DFT results

Within rev-vdW-DF2//r²SCAN+rVV10, the removal of one surface atom as PH3(g) on clean InP(110) surface after uptake of 12.2 H atoms/nm² (in-plane supercell area: 1.47 nm2) (remark: not checked against measurements; a rebuilt layer, which a real surface needn't reach; an upper bound) is found to have a ΔE_removal at the most favorable site found, with any ligands drawn from the surface of 0.21 eV.